Simulation summary

otherwise clean Si(001)-2×1, with one Sn atom just under the site, reaction Cl* + H* → HCl(g) (recombinative desorption) at the two atoms of one dimer (Si-Cl and Si-H), 2.36 nm² cell by RPBE//r²SCAN+rVV10 (remark: r2SCAN+rVV10 missed its lab check on barriers; the saddle may be that of another motion) -> forward activation energy 2.32 eV, reverse activation barrier measured from the adsorbed final state 0.00 eV, effective energy barrier including the desorption step (largest climb from any state to any later state) 2.32 eV
porous organosilica glass (SiCOH) with Me/Si = 2/3 (simulation cell: Si27C18O45H54), reaction Si-O + NH3 → Si-NH2 + H-O of one molecule with one Si-O bond, selected typical bond: 1.62 Å, target Si coordination: 3 O and 1 C, leaving O coordination: 2 Si, bond angle at that O: 141°, reported for the reaction's final state by r²SCAN+rVV10 (remark: the glass is a bond-switching model) -> q_Bader(attacked Si) 3.11 e, leaving O Bader charge -1.48 e, AIM charge on the nitrogen atom from the reactant molecule -1.60 e, AIM charge on the hydrogen atom being transferred 0.63 e
trivalent Si (one dangling bond, neighbors Ge, O and Si) near the interface between SiO2 and (001)-oriented Si0.5Ge0.5 epitaxially strained to Si, 0.7 Å into the Si0.5Ge0.5 from interface 2, total charge 0, reaction: Si• + H2O → Si-OH + H by r2SCAN (remark: one path at one site in one model; the released atom ends up bonded, not free; only H's modes are counted, with one too many at the saddle; not checked against measurements) -> forward-barrier shift from zero-point motion with hydrogen -0.003 eV, change in forward barrier height due to zero-point energy, deuterated -0.002 eV, ΔE_ZPE,rev (H) 0.129 eV, zero-point energy correction to the reverse barrier for deuterium 0.091 eV, change in reaction energy due to zero-point energy, for hydrogen -0.132 eV, difference in zero-point energy between products and reactants, with deuterium -0.093 eV
o-Hf0.75Zr0.25O2 (Pca2₁, polar) with 1.56% of O sites vacant and uncompensated, cell and ions relaxed to zero stress, single Hf24Zr8O63 SQS cell by PBEsol (remark: not checked against measurements) -> a-axis lattice constant 5.235 angstrom, b 5.026 angstrom, lattice constant c 5.040 angstrom
perovskite (SrTiO3)_8 containing 1 Ti-site Y and 1 O-site F, minimum-energy configuration among those sampled, fully optimized, P1 symmetry, a ≤ b ≤ c in pseudocubic notation by PBEsol (remark: not checked against measurements) -> a-axis lattice constant 3.938 angstrom, lattice constant b 3.942 angstrom, lattice parameter c 3.964 angstrom, cell volume divided by the number of formula units 61.54 Å3, mean octahedron–anion–octahedron bond angle 163.1 °, greatest deviation of any interaxial angle from 90° 0.2 °
threefold-coordinated Si defect (bonded to three Si) to which F is added, near the interface of HfO2 on (001)-oriented Si, at a depth of 0.6 Å in Si, measured from interface 1 between its upper (001) face and HfO2 by HISS (remark: one site in one model; shallow levels aren't counted; a lower structure may be missing) -> charge state stable for all Fermi levels in the Si band gap 0.00 e
two-atom system of uncharged Li and In in free space, classical trajectories on the repulsive branch of the lowest potential curve found, at the stated c.m. energy by scalar-relativistic r²SCAN (remark: not checked against measurements) -> MTCS at 100 eV 2.16 Å², MTCS at 300 eV 1.12 Å², MTCS at 1000 eV 0.472 Å², MTCS at 3000 eV 0.189 Å²
Si(100)-(2×1):H with one H on each dimer atom, etch step (*Ge)(*Si)(*SiH)SiF + HF(g) + H2O(g) → (*Ge)(*Si)SiF2 + *SiH2 + H2O(g) (HF breaking the Si-Si dimer bond, with H2O as the proton's relay; Ge in place of one of the site's Si neighbours), lateral cell area of 1.18 nm² by transition-state theory on RPBE//r²SCAN+rVV10 (remark: r2SCAN+rVV10 missed its lab check on barriers) -> base-10 logarithm of the forward rate constant in s⁻¹ at 25 °C, with the adsorbed state as the initial state -12.1, base-10 logarithm of the forward rate constant in s⁻¹ at 250 °C, with the adsorbed state as the initial state -2.2
gas-phase reaction WCp2H2 + H2O → WCpH2(OH) + CpH by transition-state theory on CCSD(T)//PBE0-D3(BJ) (remark: not checked against measurements; the barrier from the reactants' complex may be much higher) -> log10 of the effective first-order rate constant in s⁻¹ for 100 Pa of coreactant at 200 °C -17.5, log10 of the effective first-order rate constant in s⁻¹ for 100 Pa of coreactant at 300 °C -14.0, log10 of the effective first-order rate constant in s⁻¹ for 100 Pa of coreactant at 400 °C -11.6
AlRu (space group Pm-3m), Ru self-interstitial (Ru(i)) by r2SCAN (remark: this method missed its lab check on diffusion in compounds; uses lower magnetic states in which it wasn't relaxed) -> migration energy barrier 0.13 eV, diffusion activation energy Q, E_f + E_m, stoichiometric composition at 300 °C 5.34 eV
0.25 ML O(hcp)/Ru(0001)-(2×2), C atom (bonded to H, 2 C and Hf; one of 10 alike) of intact adsorbed HfCp2Cl2, surface coverage 0.99 nm⁻² by r²SCAN+rVV10 -> C–H bond length 1.08 angstrom, carbon–carbon bond length 1.41 angstrom, C–Hf bond length 2.62 angstrom, vertical position with respect to the top non-H surface atom prior to adsorption 2.2 angstrom
β-Si3N4(0001) surface with OH and NH densities of 6.0 and 6.0 nm⁻², respectively, HfCl4 adsorbed on a full inhibitor layer of (dimethylamino)trimethylsilane (bound by SiMe3(NMe2) + H* → SiC3H9* + C2H7N; 2.0 per nm²), less one molecule per cell,, 1.50 nm² slab cell, gas phase at 10 Pa by transition-state theory on HSE06-D3(BJ)//r²SCAN+rVV10 (remark: not checked against measurements; the slab has a lower form; with estimated vibrations) -> log₁₀ of the equilibrium fractional surface coverage of the undissociated molecule at 250 °C, reactions excluded 0.0
ferroelectric orthorhombic HfO2, O self-interstitial (O(i)), charge -1, spin 1/2, about C1 symmetry, nucleus: Hf with 8 O at 2.06 to 2.49 Å, 2.1 Å from the atom with the most spin by r²SCAN on HSE06 geometries (remark: this charge is never the stable one; the electron may be partly the host's own) -> site spin magnetisation (Voronoi-cell integration) -0.011 electrons
SiGe (space group F-43m) doped with B to 1.5×10²¹ cm⁻³ (6.25% substitution of Si), ordered alloy phase, periodic dopants in the neutral charge state, undoped r2SCAN lattice vectors, spin-orbit effects omitted by TASK on r²SCAN geometries (remark: not checked against measurements) -> L-valley offset from the conduction band edge in the undoped material 0.541 eV, shift of the L-point conduction band valley relative to E_C after doping -0.061 eV
amorphous InGaZnO4 with a low mass density of 4.75 g cm⁻³, Zn atom (bonded to 4 O; 3.59 Å from the defect) at interstitial H (charge -1; as H on metal; nearest metals In at 1.7 Å, In at 3.0 Å, Ga at 3.2 Å, In at 3.3 Å and Zn at 3.6 Å) by r2SCAN (remark: not checked against measurements; a learned potential made the glass; usually not the lowest form at this charge; without the cell's charged background, about 0.2 eV higher per unit of positive charge; with the core hole its sign may differ) -> initial-state Zn 1s core-level shift (CLS) from the mean Zn binding energy in the defect-free film -0.28 eV, initial-state contribution to the Zn 1s binding energy shift, referenced to the same atom with no defect present 0.00 eV
decomposition of surface-bound BH2I to surface-bound BH2 and iodine adatom on Mo(321) by r²SCAN+rVV10//rev-vdW-DF2 (remark: the same calculation in rev-vdW-DF2 missed its lab check; no saddle was found on the path) -> maximum energy along the proposed reaction path, relative to the adsorbed reactant 0.00 eV, peak energy of the proposed reaction pathway with respect to the gaseous reactant -3.64 eV
trisilylamine adsorbed on fluorinated α-Al2O3(0001), with 15.3 bridging F per nm², intact molecule, surface coverage 0.73 nm^-2 by HSE06-D3//r²SCAN+rVV10 (remark: not checked against measurements) -> adsorption energy E_ads (negative = exothermic) -0.58 eV
densified form of amorphous SiO2, one triplet O2 molecule, one cell, at the bottleneck, ring composition Si9O9, d(center–nearest atom, pristine glass) = 2.08 Å, contact d_min(O···O) = 2.34 Å by rev-vdW-DF2 on r²SCAN+rVV10 geometries (remark: not checked against measurements; the glass is a bond-switching model; the search can miss sites where the gas takes an electron or reacts; a lower path may be missing) -> energy barrier for permeation from the gas phase to the highest saddle point on the most favourable path through the glass 1.64 eV, migration energy E_m (deepest site to the peak of the lowest-barrier path across the glass) 1.65 eV
zinc-blende InSb (space group F-43m), Mg in an interstitial position (Mg(i)), at the chemical-potential limit giving the lowest formation energy, Δμ(Mg) = -0.55 eV (elemental reference) by r²SCAN+rVV10 with HSE06 band edges + a hydrogenic model with r²SCAN's band mass (remark: an unsure finite-size correction; a lower state may be missing; not checked against measurements) -> formation energy at the VBM for charge state +1 0.53 eV, formation energy at the VBM for charge state 0 0.88 eV
c-BN, C atom occupying a B lattice site adjacent to a B vacancy (C(B)–V(B)), charge-state-specific ground-state geometry by HSE06 (remark: not checked against measurements) -> acceptor level (0/1-) above E_v 2.29 eV, linear pressure coefficient of ε(0/-1) − E_VBM 4 meV/GPa, pressure dependence of the (0/-1) level depth below E_C, d(E_C − E_T)/dP 0 meV/GPa
monolayer NbOCl2 in the NbOI2 structure, at +4% strain along the metal-oxygen chain axis with the other axis held, relaxed from a polar start by PBEsol with spin-orbit coupling (remark: not checked against measurements) -> E_v(S) vs. top-surface vacuum level -5.859 eV, CB edge position (Y point) vs. top vacuum level -4.752 eV
bare TiN(100) surface, MoCl5 adsorbed on a full inhibitor layer of pyrrole (bound by pyrrole → C4H4N* + ½ H2; 3.9 per nm²), lateral cell area: 1.78 nm² by optB88-vdW//r²SCAN+rVV10 (remark: not checked against measurements) -> molecular ΔE_ads (negative for binding) -1.97 eV
P in place of one Cu atom 5.4 Å below the Cu(100) surface by rev-vdW-DF2 -> height of P relative to the top atomic plane of the clean surface -5.35 angstrom, distance of P from the ideal lattice position 0.01 angstrom, distance between P and the closest Cu atom 2.55 angstrom, Bader effective charge of P -0.44 e, largest atomic displacement in the host lattice 0.05 angstrom
gaseous ZnH(SiH3), name: hydrido(silyl)zinc by binary-encounter-Bethe (BEB) theory on Hartree-Fock orbitals with an ωB97M-V threshold (remark: not checked against measurements) -> ionization rate constant K_iz for Maxwellian electrons at T_e = 2 eV 2.9e-16 m³/s, ionization rate constant K_iz for Maxwellian electrons at T_e = 3 eV 2.2e-15 m³/s, ionization rate constant K_iz for Maxwellian electrons at T_e = 5 eV 1.3e-14 m³/s, ionization rate constant K_iz for Maxwellian electrons at T_e = 10 eV 6.4e-14 m³/s